AsNa2Rb (Fm-3m, No. 225) | PET-MAD-S 1.6 (machine-learned potential) (remark: without LO-TO splitting) | highest phonon wavenumber at q = 0 (without LO–TO splitting): 152 cm^-1
Se4TeTi (C2/m, No. 12) | rVV10 (remark: doubtful: the gap is so narrow that the bands may be crossed or inverted) | calculated minimum direct energy gap: 0.137 eV
S2Se4TiZr2 (C2/m, No. 12) | rVV10 | lowest optical phonon frequency at Γ (imaginary shown as negative): -82.72 cm^-1
GaInS2Te (Cc, No. 9) | DFT-LDA (remark: doubtful) | directional harmonic mean hole mass ⟨1/m_h*⟩⁻¹: 1.772 m_0
GeSi3Sn4 (Pmm2, No. 25) | r²SCAN | V/N: 27.5 Å3/atom
MoNb2S5Se (Cm, No. 8) | SCAN+rVV10 | ΔH_f: -1.12 eV/atom
TiSn3S3Se5 (P3m1) | rVV10 (remark: doubtful: the gap is so narrow that the bands may be inverted) | directional harmonic mean hole mass ⟨1/m_h*⟩⁻¹: 0.881 m_0
Hg2Mg3S6Zn (P3m1, No. 156) | GGA-PBEsol (remark: doubtful) | average electronic part of the relative permittivity: 6.453 | direction-averaged lattice contribution to the thermal conductivity at room temperature: 2.592 W/m-K | phonon thermal conductivity κ_ph in the plane normal to c at room temperature: 3.567 W/m-K | κ_L along the c axis at room temperature: 0.642 W/m-K | mean phonon thermal conductivity κ_ph at room temperature, excluding phonon-isotope scattering: 2.653 W/m-K | long-wavelength refractive index n_∞ averaged over polarisation directions: 2.540
HP-LaPdSn | DFT-LDA | DOS near E_F (about ±0.2 eV): 0.309 states/eV per atom
AsGaIn2Sb2 (I-4m2, No. 119) | r²SCAN | calculated energy gap: 0.00 eV
Cd5MgSTe5 (P3m1, No. 156) | r²SCAN (remark: doubtful) | direction-averaged lattice contribution to the thermal conductivity at room temperature: 3.350 W/m-K | phonon thermal conductivity κ_ph in the plane normal to c at room temperature: 3.755 W/m-K | mean phonon thermal conductivity κ_ph at room temperature, excluding phonon-isotope scattering: 3.390 W/m-K
C3Sc5Zr (Cm, No. 8) | HSE | calculated energy gap: 0.00 eV
AgLaMgPd (R3m, No. 160) | SevenNet-0 (machine-learned potential) | B_0: 62 GPa
Al3PAs2 (I-4m2), +1% biaxial strain in the (001) plane | GFN1-xTB (tight binding) | elastic strain energy: 1.133 meV per atom | avg. in-plane stress (+ = tension): 0.830 GPa
CaClO2Sb (P2_1/m, No. 11) | DFT-LDA | ΔH_f: -2.25 eV/atom
Ca2F8Sn (C2/m, No. 12), [010]–[001] shear strain: +0.75% | SCAN+rVV10 | elastic strain energy: 0.034 meV per atom | shear component of the stress tensor: 0.102 GPa